DFT results

With PBE, we obtain for BeB2CN4 (I-4, No. 82) a magnetic moment per atom of 0.00 Bohr magnetons per atom.